Calculated properties

pristine W-terminated WC(0001) surface, reaction HfCp(NMe2)3 → Hf(NMe2)3* + C5H5* (HfCp(NMe2)3 = (cyclopentadienyl)tris(dimethylamido)hafnium), 0.88 nm² supercell by optB88-vdW//r2SCAN+rVV10 (remark: not checked against measurements) → reaction energy from the separated reactants to the adsorbed products, with the surface annealed -2.68 eV
non-crystalline Al$_{2}$O$_{3}$ with 7.2 surface OH groups per square nanometer, bis(tert-butylimido)bis(dimethylamido)molybdenum adsorbed on a full inhibitor layer of acetic acid (bound by AcOH + OH* → C2H3O2* + H2O; 5.4 per nm²), 1.11 nm² supercell by r2SCAN+rVV10 (remark: crowded by its periodic images; one patch of a glass that a learned potential made; the reference layer relaxed to a lower form; the slab has a lower form) → d(Mo_mol···H_inh), shortest 3.03 Å, precursor Mo height relative to the top of the undisturbed layer (highest heavy atom) 3.5 Å, q$_{Bader}$ of the adsorbed molecule 0.02 e